| crystal | space group | case | theory | remark | result |
|---|---|---|---|---|---|
| (0001) face of hexagonal-phase La2O3 after hydroxylation, with OH at an areal density of 10.0 nm⁻² | - | C atom (in C6H18N3Ta; bonded to 3 H and N; one of 6 alike) of the adsorbed product of the step O-H* + O-Ta(NMe2)4* → (O)2Ta(NMe2)3* + HNMe2 (earlier: Ta(NMe2)5 binds at O-H and loses NMe2 as HNMe2), 0.83 nm⁻² coverage | r2SCAN ΔSCF on r2SCAN+rVV10 geometries | not checked against measurements; one of several forms of this termination; the surface is metastable, as it has a lower form; the product may have lower forms | initial-state part of the C 1s shift (relative to C bonded to 3 H and N in gaseous Ta(NMe2)5) -0.79 eV |
| the reactant complex of the gas-phase abstraction Ti(CH3)2Cp2 + OH → Ti(CH2)(CH3)Cp2 + H2O | - | doublet | PW6B95-D3(BJ)//ωB97X-D3(BJ) | not checked against measurements | enthalpy at 298 K relative to the separated reactants -11.0 kJ/mol |
| pristine wurtzite ZnO(10-10) | - | surface Zn atom (bonded to 3 O, and to Cl of the adsorbate; level with the adsorbate-free surface's top heavy atom; Zn-O 1.94 to 2.08 Å, Zn-adsorbate Cl 2.29 Å) beside reacted HCl (split into Cl (on Zn) and H (on O)), 0.75 nm⁻² coverage | HSE06 ΔSCF on r2SCAN+rVV10 geometries | its lab check passed, but had no case like this; its calibration, in a metal, may not carry over; other products may be lower | core-level Zn 2p3/2 binding energy (from the vacuum level of the adsorbate-free surface, calibrated to one measured line) 1027.08 eV |
| gas-phase proton-transfer reaction GeH2I2 + HI → GeHI3 + H2 | - | - | CCSD(T)//ωB97X-D3(BJ) | - | reaction enthalpy at 298 K -64.0 kJ/mol |
| monoclinic HfO2 | P21/c | Ca on Hf's site next to N on O's site, charge -2, spin 1/2, on the O site with 4 Hf at a mean 2.20 Å, about C1 symmetry, nucleus: N with 3 Hf at 2.14 to 2.19 Å and 1 Ca at 2.48 Å, part of the defect and with the most spin | DFT-HSE06 | - | isotropic ¹⁴N hyperfine coupling a 17.9 MHz; axial ¹⁴N hyperfine coupling b (A∥ = a + 2b) 37.2 MHz; quadrupole coupling eQVzz/h of ¹⁴N 6.01 MHz; field-gradient asymmetry η 0.03; net spin on the atom (in its Voronoi cell) 0.835 electrons; net s spin on the atom (in its PAW sphere) 0.017 electrons |
| gas-phase proton-transfer reaction Mo(CH3O)2Cl3 + CH3OH → Mo(CH3O)3Cl2 + HCl | - | - | ωB97M-V//ωB97X-D3(BJ) | this method missed its lab check on transition metals' reaction enthalpies | reaction enthalpy at 298 K 3.8 kJ/mol; Gibbs energy of reaction at 100 °C and 1 bar 12.1 kJ/mol; Gibbs energy of reaction at 200 °C and 1 bar 14.5 kJ/mol; Gibbs energy of reaction at 300 °C and 1 bar 16.8 kJ/mol; Gibbs energy of reaction at 400 °C and 1 bar 19.0 kJ/mol |
| C2H5(ads) on CO-precovered Mo(110) with a CO areal density of 10.7 × 10^14 cm⁻² | - | supercell area of 1.12 nm² | optB88-vdW//rev-vdW-DF2 | the same calculation in rev-vdW-DF2 missed its lab check on clean surfaces | formation energy (against CH4(g) and H2(g)) 1.66 eV; change in adsorption energy from the clean surface (positive if weaker) 1.17 eV |
| niobium trialuminide | No. 139 | D0₂₂, uniaxial tension along [111], other stresses relaxed | DFT-PBEsol | the same calculation in r2SCAN missed its lab check; in r2SCAN an instability sets in before the peak | ideal tensile strength (first peak of the true stress) 22.5 GPa |
| gaseous Ti(NHMe)(NMe2)3 | - | name: tris(dimethylamido)(methylamido)titanium | binary-encounter-Bethe (BEB) theory on Hartree-Fock orbitals with an ωB97M-V threshold | not checked against measurements | total electron-impact ionization cross section at 50 eV 29.9 Å²; total electron-impact ionization cross section at 70 eV 32.0 Å²; total electron-impact ionization cross section at 100 eV 31.4 Å²; total electron-impact ionization cross section at 200 eV 25.2 Å²; total electron-impact ionization cross section at 500 eV 14.9 Å²; total electron-impact ionization cross section at 1000 eV 9.04 Å² |
| SiH4 adsorbed on Ru/Si-terminated CsCl-type RuSi(110) precovered with 3.1 PF3 per nm² | - | 0.97 nm² cell | rev-vdW-DF2 | - | net Bader charge on the adsorbate 0.11 e; work function change on adsorption -0.18 eV; highest harmonic wavenumber of the adsorbate 2152 cm-1 |
| boron nitride | No. 216 | nitrogen antisite on the boron site, charge -1, spin 1/2, about Cs symmetry, nucleus: B with 4 N at 1.54 to 1.56 Å, 4.23 Å from the atom with the most spin, mean of 2 alike | r2SCAN on HSE06 geometries | in a test radical the isotropic part was over 25% off the all-electron value | isotropic ¹¹B hyperfine coupling a 2.78 MHz; axial ¹¹B hyperfine coupling b (A∥ = a + 2b) 0.93 MHz |
| Zr(CH3C(CH2)CH3)I3* ⟶ ZrI3* + CH3C(CH2)CH3* over the Al termination of D023-type ZrAl3(110) | - | - | rev-vdW-DF2 | this method missed its lab check; only an estimate, as no saddle converged | activation barrier from the adsorbed reactant 0.97 eV |
| Zn-Hf codoped zincblende Al0.67Sc0.33N with 4.17% and 4.17% of the cations replaced, respectively | - | unstressed, disorder represented by a single Al28Sc16Hf2Zn2N48 quasirandom cell | DFT (LDA) | not checked against measurements | lattice constant a 4.524 Å |
| clean Al(111) | - | ordered monolayer of the thiol C8H18S (R-SH → RS* + ½ H2, R = octyl), 4.84 × 10¹⁴ molecules/cm², 1 per cell | BEEF-vdW on rev-vdW-DF2 geometries | not checked against measurements | work function of the uncoated surface 4.32 eV |
| polar orthorhombic (Pca21) HfO2 with In on 6.25% of the cation sites and compensating vacancies on 1.56% of the O sites | - | (111) film at +2% biaxial strain, one quasi-random Hf30In2O63 cell, uniform polarization reversal with oxygen crossing the cation planes, through Pbcm | r2SCAN+rVV10 | this method missed its lab check; real films switch at far lower fields | intrinsic coercive field from the path's steepest slope (forward) 18.8 MV/cm; intrinsic coercive field from the path's steepest slope (backward) 19.8 MV/cm |
| ordered Hf0.5Zr0.5O2 | No. 7 | aluminum–yttrium complex (Al(Zr)–Y(Hf)), polar orthorhombic phase, Hf and Zr in alternate (001) planes, charge -1, spin 1/2, about C1 symmetry, nucleus: Al with 6 O at 1.92 to 2.01 Å, part of the defect, 1.92 Å from the atom with the most spin | DFT-HSE06 | this charge is never the stable one | quadrupole coupling eQVzz/h of ²⁷Al 3.27 MHz; field-gradient asymmetry η 0.83; net spin on the atom (in its Voronoi cell) -0.008 electrons; net s spin on the atom (in its PAW sphere) -0.003 electrons; net p spin on the atom (in its PAW sphere) -0.005 electrons; net d spin on the atom (in its PAW sphere) -0.001 electrons |